Computed values

formula; symmetry; system; method; result
Rb2CaCl2I2; I4/mmm; -; DFT (r2SCAN); "cell parameter a 5.379 angstrom; unit-cell edge length c 18.59 angstrom"
Pd12AuBi3; P4/mmm, #123; point defect Ni_Pd (site 2 of 5), 1/24 substitution; DFT (r2SCAN); "cell parameter a 4.050 angstrom; unit-cell edge length c 16.27 angstrom; ⟨d_NN⟩ (dopant site, 12-fold coordination) 2.837 angstrom; volume change per atom -0.742 %"
Au2In3Sb; P-4m2, #115; point defect Zn_Au, 1/8 substitution; DFT (r2SCAN); "cell parameter a 4.700 angstrom; unit-cell edge length c 6.635 angstrom; ⟨d_NN⟩ (dopant site, 8-fold coordination) 2.859 angstrom; volume change per atom -0.208 %"
Ga7P5Sb2; Cm, #8; point defect In_Ga (site 3 of 7), 1/21 substitution; DFT (r2SCAN); "cell parameter a 6.938 angstrom; cell parameter along the b axis 4.005 angstrom; unit-cell edge length c 23.09 angstrom; ⟨d_NN⟩ (dopant site, 4-fold coordination) 2.616 angstrom; volume change per atom 1.103 %"